[transition-state theory on r2SCAN+rVV10] α-cristobalite SiO2(101) with 4.9 ≡Si-OH per nm² (one OH per surface Si bearing it), etch step (*O)2SiF2 + HF(g) + H2O(g) → (*O)SiF3 + *OH + H2O(g) (HF breaking the Si-O back bond, with H2O as the proton's relay; once the site has reacted with 1 HF), surface area of 1.63 nm² per cell (remark: this method missed its lab check on barriers; the products lie above the transition state; the saddle may be that of another motion): log10 of the surface reaction rate constant in s⁻¹ at 25 °C, from the adsorbed state = -1.3, log10 of the surface reaction rate constant in s⁻¹ at 250 °C, from the adsorbed state = 4.7, log10 of the surface reaction rate constant in s⁻¹ at 600 °C, from the adsorbed state = 8.0
[transition-state theory on r2SCAN+rVV10] bare Ru(0001), reaction W(CO)5* → W(CO)4* + CO* (further dissociation; following W(CO)6 → W(CO)5* + CO*; the grafted W is bonded to four Ru of the surface), 1.01 nm² cell (remark: not checked against measurements; the saddle may be that of another motion): log10[k(100 °C)/s⁻¹], starting from an intermediate = 8.3, log10[k(200 °C)/s⁻¹], starting from an intermediate = 9.3, log10[k(300 °C)/s⁻¹], starting from an intermediate = 10.0, log10[k(400 °C)/s⁻¹], starting from an intermediate = 10.4
[transition-state theory on r2SCAN+rVV10] otherwise clean Si(001)-2×1 under +3.0% in-plane strain, reaction H* + H* → H2(g) (recombinative desorption) at neighbouring atoms of two dimers in one row (Si-H and Si-H), A = 2.51 nm² per surface cell (remark: this method missed its lab check on barriers; a bare dimer is flat rather than buckled in some state; on this stretched face a flat dimer may be lower): log10 of the rate constant in s⁻¹ at 400 °C = -2.7, log10 of the rate constant in s⁻¹ at 600 °C = 1.1, log10 of the rate constant in s⁻¹ at 800 °C = 3.5, log10 of the rate constant in s⁻¹ at 1000 °C = 5.2
[transition-state theory on HSE06-D3(BJ)//r2SCAN+rVV10] clean (11-20) surface of GaN, reaction Ge (adatom) + Ga (top layer) → Ge (top layer) + Ga (adatom) (an adatom's exchange into the top layer), A = 1.14 nm² per surface cell (remark: not checked against measurements): log10 of the rate constant in s⁻¹ at 700 °C = 6.4, log10 of the rate constant in s⁻¹ at 900 °C = 7.5, log10 of the rate constant in s⁻¹ at 1100 °C = 8.3
[transition-state theory on rev-vdW-DF2//r2SCAN+rVV10] (0001) surface of β-Si3N4 covered by 6.0 NH2 and 6.0 NH per nm², reaction Hf-N-H* + AlCl3 → Hf-N-AlCl2* + HCl (next cycle's ligand exchange; following N-H* + HfCl4 → N-HfCl3* + HCl and then N-HfCl3* + NH3 → N-HfCl2(NH2)* + HCl and then N-HfCl2(NH2)* + NH3 → N-HfCl(NH2)2* + HCl and then N-HfCl(NH2)2* + NH3 → N-Hf(NH2)3* + HCl; the grafted Hf is bonded to one N and two NH2 of the surface), A = 1.50 nm² per surface cell (remark: r2SCAN+rVV10 missed its lab check on barriers; the products lie above the transition state; the saddle may be that of another motion): log10 of the surface reaction rate constant in s⁻¹, starting from the adsorbed state, at 100 °C = -0.6, log10 of the surface reaction rate constant in s⁻¹, starting from the adsorbed state, at 200 °C = 2.3, log10 of the surface reaction rate constant in s⁻¹, starting from the adsorbed state, at 300 °C = 4.3, log10 of the surface reaction rate constant in s⁻¹, starting from the adsorbed state, at 400 °C = 5.6
[transition-state theory on RPBE//r2SCAN+rVV10] otherwise clean Ge(001)-2×1 under −3.0% in-plane strain, reaction H* + H* → H2(g) (recombinative desorption) at neighbouring atoms of two dimers in one row (Ge-H and Ge-H), A = 2.41 nm² per surface cell (remark: r2SCAN+rVV10 missed its lab check on barriers; a state with two lone dangling bonds may have a lower, spin-polarized form): log10 of the rate constant in s⁻¹ at 300 °C = 6.4, log10 of the rate constant in s⁻¹ at 400 °C = 7.5, log10 of the rate constant in s⁻¹ at 500 °C = 8.4
[transition-state theory on r2SCAN+rVV10] otherwise H-saturated Si(001)(2×1), reaction H* + Cl* → HCl(g) (recombinative desorption) at neighbouring atoms of two dimers in one row (Si-H and Ge-Cl), A = 2.36 nm² per surface cell (remark: this method missed its lab check on barriers; a lower path may exist; the saddle may be that of another motion): log10 of the rate constant in s⁻¹ at 400 °C = -5.4, log10 of the rate constant in s⁻¹ at 600 °C = -0.8, log10 of the rate constant in s⁻¹ at 800 °C = 2.1, log10 of the rate constant in s⁻¹ at 1000 °C = 4.1
[transition-state theory on rev-vdW-DF2//r2SCAN+rVV10] Si(001)-(2×1) with spectator H adatoms and a single Sn atom buried directly below the reaction site, reaction Si2H6(g) → SiH3* + SiH3* (dissociative adsorption) at the two atoms of one dimer (bare Si and bare Si), A = 2.36 nm² per surface cell (remark: r2SCAN+rVV10 missed its lab check on barriers): log10 of the surface reaction rate constant in s⁻¹, starting from the adsorbed state, at 800 °C = 10.3, log10 of the surface reaction rate constant in s⁻¹, starting from the adsorbed state, at 1000 °C = 10.7
[transition-state theory on rev-vdW-DF2//r2SCAN+rVV10] hydroxylated α-Al2O3(0001) with 15.3 bridging OH/nm², reaction O-AlEt2* + H2O → O-AlEt(OH)* + C2H6 (co-reactant's ligand exchange; following O-H* + AlEt3 → O-AlEt2* + C2H6; the grafted Al is bonded to one O and one OH of the surface), A = 1.37 nm² per surface cell (remark: r2SCAN+rVV10 missed its lab check on barriers): log10 of the surface reaction rate constant in s⁻¹, starting from the adsorbed state, at 300 °C = 6.9, log10 of the surface reaction rate constant in s⁻¹, starting from the adsorbed state, at 400 °C = 7.7
[transition-state theory on HSE06-D3(BJ)//r2SCAN+rVV10] InN(0001) surface with hydrogen adatoms, reaction Mg(C5H5)2(g) + H* → MgC5H5* + C5H6(g) (exchange with a surface group; the molecule's C atom bonds to the surface group's H atom, and the rest of the molecule stays on the surface) at a surface In atom, H adatoms at 0.75 per surface atom, 1.30 nm² cell (remark: not checked against measurements): log10[k(400 °C)/s⁻¹], starting from an intermediate = 3.4, log10[k(550 °C)/s⁻¹], starting from an intermediate = 5.3, log10[k(700 °C)/s⁻¹], starting from an intermediate = 6.5
[transition-state theory on r2SCAN+rVV10] otherwise hydrogen-covered (0001) face of 4H-SiC with bilayer steps, reaction SiH2Cl* + H* → SiH2* + HCl(g) (elimination from an adsorbed fragment; the group's Cl leaves with the other site's H, and its Si atom bonds to that site) at an atom of a step's edge and a top atom bonded to it (C-SiH2Cl and Si-H), A = 2.62 nm² per surface cell (remark: not checked against measurements): log10[k(1100 °C)/s⁻¹], starting from the first state of the path = 4.0, log10[k(1350 °C)/s⁻¹], starting from the first state of the path = 5.6, log10[k(1600 °C)/s⁻¹], starting from the first state of the path = 6.8
[transition-state theory on r2SCAN+rVV10] otherwise uncovered Si0.75Ge0.25(001)-2×1, commensurate with the silicon lattice at −1.0% strain, reaction H* + H* → H2(g) (recombinative desorption) at the two atoms of one dimer (Si-H and Si-H), A = 2.36 nm² per surface cell (remark: this method missed its lab check on barriers; one random arrangement of the alloy): log10 of the rate constant in s⁻¹ at 400 °C = -4.4, log10 of the rate constant in s⁻¹ at 600 °C = -0.3, log10 of the rate constant in s⁻¹ at 800 °C = 2.3, log10 of the rate constant in s⁻¹ at 1000 °C = 4.1
[transition-state theory on RPBE//r2SCAN+rVV10] Nb(110) with a terrace Cl density of 3.3 per nm², etch step *NbOCl + *Cl → NbOCl2(g) (the Nb is an adatom, and takes Cl from the terrace), surface area of 1.23 nm² per cell (remark: not checked against measurements; the products lie above the transition state): log10 of the rate constant for crossing the barrier (in s⁻¹) at 25 °C = 5.8, log10 of the rate constant for crossing the barrier (in s⁻¹) at 250 °C = 8.9, log10 of the rate constant for crossing the barrier (in s⁻¹) at 600 °C = 10.5
[transition-state theory on HSE06-D3(BJ)//r2SCAN+rVV10] non-crystalline InGaZnO4 with 6.9 surface OH per nm², reaction O-SiH2(NHtBu)* + H2O → O-SiH2(OH)* + tBuNH2 (co-reactant's ligand exchange; following O-H* + SiH2(NHtBu)2 → O-SiH2(NHtBu)* + tBuNH2; the grafted Si is bonded to one O of the surface), A = 1.16 nm² per surface cell (remark: r2SCAN+rVV10 missed its lab check on barriers; one patch of a glass that a learned potential made): log10 of the surface reaction rate constant in s⁻¹, starting from the adsorbed state, at 300 °C = 8.0, log10 of the surface reaction rate constant in s⁻¹, starting from the adsorbed state, at 400 °C = 8.7